DFT results

Task: estimate the r2SCAN+rVV10 result for monoclinic RbGe4Nb16Te16 [Pm, No. 6].
Answer: density ρ 6.38 g cm⁻³, formation energy with respect to competing phases -15 meV per atom, atomisation energy per atom 5.10 eV atom⁻¹ and density of states at the Fermi level 0.12 per eV per atom

Q: What does DFT (r2SCAN) give for AlMoB MAB phase [Cmcm, No. 63]?
A: The density ρ is 6.41 g cm⁻³, the formation energy with respect to competing phases is -44 meV per atom, the atomisation energy per atom is 5.61 eV atom⁻¹ and the density of states at the Fermi level is 0.22 per eV per atom.
Experimentally, it has a density of 6.373 g/cm³.